- monoclinic ordered In₂S₁.₅Se₁.₅ in Pm, sheet, 2L: HSE06+D3(BJ) (remark: doubtful) E_vac − E_CBM 4.25 eV
- (110) orthorhombic BeCdSe₂ surface in Pmc2₁, 13.5 Å slab: PBEsol+D3(BJ) E_vac − E_CBM 3.95 eV